Computed values

- Al(C2H5)Cl adsorbate on the Al/Ru-terminated RuAl(110) facet: rev-vdW-DF2 d_min(Al–Ru), adsorbate Al to surface Ru 2.44 Å, nearest-neighbor distance from adsorbate Al to surface Al 2.74 Å, d_min(Cl–Ru), adsorbate Cl to surface Ru 2.58 Å, adsorbate Al–C bond length 2.00 Å, max. C-H bond length (adsorbate) 1.13 Å, C–C bond distance in the adsorbate 1.52 Å